Calculated properties

At the DFT-PBEsol level, Zn2SeS in P4/mmm (3 + 3 superlattice) shows an electronic density of states near the Fermi level (within about 0.4 eV) of 0.265 states/eV per atom.
At the DFT-r2SCAN level, Ta$_5$VPd$_2$ in P$\bar{4}$m2, tetragonal shows an electronic density of states near the Fermi level (within about 0.4 eV) of 0.860 states/eV per atom, a spin polarization near E$_F$ of 13.40 % and a largest atomic spin magnetic moment of 1.239 μB.
According to MS-B86bl, CdAlPd$_2$ in Fm$\bar{3}$m, cubic has an electronic density of states near the Fermi level (within about 0.4 eV) of 0.369 states/eV per atom.
According to DFT-r2SCAN, Pd$_5$Sn in Cmmm, orthorhombic has an electronic density of states near the Fermi level (within about 0.4 eV) of 0.690 states/eV per atom.
At the r²SCAN-L level, Mg$_2$CrMoN$_4$ in P$\bar{3}$m1, trigonal ((2+2) SL) shows an electronic density of states near the Fermi level (within about 0.4 eV) of 0.098 states/eV per atom.
At the SCAN+rVV10 level, AgAuF$_4$ in Pmmn, orthorhombic ((2+2) SL) shows an electronic density of states near the Fermi level (within about 0.4 eV) of 0.422 states/eV per atom.
According to DFT-r2SCAN, Ir$_4$In$_3$Pb$_3$ in P2/c, monoclinic ((2+2) SL) has an electronic density of states near the Fermi level (within about 0.4 eV) of 0.429 states/eV per atom.
At the DFT-r2SCAN level, Nb$_2$Pd$_3$Pt$_3$ in Pmmm, orthorhombic ((1+1) SL) shows an electronic density of states near the Fermi level (within about 0.4 eV) of 0.476 states/eV per atom.
According to DFT-HSE06, AuIn$_2$Sn$_2$Sb in P2/c, monoclinic ((2+2) SL) has an electronic density of states near the Fermi level (within about 0.4 eV) of 0.375 states/eV per atom.
According to DFT-HSE06, NiSnBiSb in Pm, monoclinic ((1+1) SL) has an electronic density of states near the Fermi level (within about 0.4 eV) of 0.390 states/eV per atom.
According to DFT-r2SCAN, Hf4Os2Al3In3 in P-6m2 (1 + 1 superlattice) has an electronic density of states near the Fermi level (within about 0.4 eV) of 0.590 states/eV per atom.
According to DFT (LDA), hcp In in P6$_3$/mmc, hexagonal has an electronic density of states near the Fermi level (within about 0.4 eV) of 0.456 states/eV per atom.
At the DFT-r2SCAN level, ZrTaSTe$_3$ in P3m1, trigonal shows an electronic density of states near the Fermi level (within about 0.4 eV) of 0.422 states/eV per atom.
At the DFT-r2SCAN level, Ir$_2$In$_3$ in P$\bar{3}$m1, trigonal shows an electronic density of states near the Fermi level (within about 0.4 eV) of 0.520 states/eV per atom.
According to DFT-r2SCAN, Pt2Mo-type MoNi$_2$ has an electronic density of states near the Fermi level (within about 0.4 eV) of 0.673 states/eV per atom, a G$_H$ of 102.3 GPa, a Young's modulus (Voigt–Reuss–Hill average) of 270.9 GPa, a Poisson's ratio (Voigt–Reuss–Hill average) of 0.324, a longitudinal wave speed c$_L$ in a polycrystal of 6.317 km s⁻¹ and a polycrystalline shear wave velocity of 3.227 km s⁻¹.
At the LAK level, YAuCd in P4/mmm, tetragonal shows an electronic density of states near the Fermi level (within about 0.4 eV) of 0.402 states/eV per atom.
At the DFT-r2SCAN level, CoPdSi$_2$ in P2$_1$, monoclinic shows an electronic density of states near the Fermi level (within about 0.4 eV) of 0.362 states/eV per atom.
According to DFT-r2SCAN, NbRuCoPt in Pmmm, orthorhombic has an electronic density of states near the Fermi level (within about 0.4 eV) of 0.682 states/eV per atom.
According to DFT-HSE06, Cu$_3$AsSe$_4$ in P$\bar{4}$3m, cubic has an electronic density of states near the Fermi level (within about 0.4 eV) of 0.227 states/eV per atom.
According to PBEsol+SOC, Ta$_3$Ti$_3$WIr$_5$ in Cmm2, orthorhombic ((1+1) SL) has an electronic density of states near the Fermi level (within about 0.4 eV) of 0.685 states/eV per atom.
According to TASK, ordered Ta$_{1.5}$Nb$_{1.5}$Pt in R32, rhombohedral ((1+1) SL) has an electronic density of states near the Fermi level (within about 0.4 eV) of 0.904 states/eV per atom.
According to DFT-PBEsol, TlInSb$_4$ in P6/mmm, hexagonal ((2+2) SL) has an electronic density of states near the Fermi level (within about 0.4 eV) of 0.501 states/eV per atom.
At the mBEEF level, B2 CoGa in Pm$\bar{3}$m, cubic shows an electronic density of states near the Fermi level (within about 0.4 eV) of 0.582 states/eV per atom.
According to DFT-PBEsol, CrWNi6 in P4/mmm (1 + 1 superlattice) has an electronic density of states near the Fermi level (within about 0.4 eV) of 1.500 states/eV per atom.
According to DFT-PBEsol, K$_2$Ga$_2$O$_2$TeS in Pmm2, orthorhombic ((1+1) SL) (remark: doubtful: the k-mesh, or the interpolation on it, may be too coarse) has an electronic density of states near the Fermi level (within about 0.4 eV) of 0.151 states/eV per atom.
According to DFT-r2SCAN, ScAgCuIn in F-43m has an electronic density of states near the Fermi level (within about 0.4 eV) of 0.364 states/eV per atom.
According to AM05, V$_6$RhGa in Pm$\bar{3}$, cubic has an electronic density of states near the Fermi level (within about 0.4 eV) of 1.146 states/eV per atom.
According to DFT-PBEsol, Fe$_3$Co$_2$Ir$_2$Cu in P4mm, tetragonal ((1+1) SL) (remark: doubtful) has an electronic density of states near the Fermi level (within about 0.4 eV) of 0.940 states/eV per atom.
At the r²SCAN-L level, TaNbB$_3$ in Amm2, orthorhombic ((1+1) SL) shows an electronic density of states near the Fermi level (within about 0.4 eV) of 0.277 states/eV per atom.
At the DFT-HSE06 level, Ti$_4$Ag in I4/mmm, tetragonal shows an electronic density of states near the Fermi level (within about 0.4 eV) of 0.801 states/eV per atom.
According to r²SCAN+rVV10, Zr2Fe3W in R-3m has an electronic density of states near the Fermi level (within about 0.4 eV) of 0.697 states/eV per atom, a spin polarization near E$_F$ of 18.30 % and a largest atomic spin magnetic moment of 2.425 μB.
At the DFT-r2SCAN level, LiMgIr$_4$Sn$_4$ in Pmm2, orthorhombic ((1+1) SL) shows an electronic density of states near the Fermi level (within about 0.4 eV) of 0.388 states/eV per atom.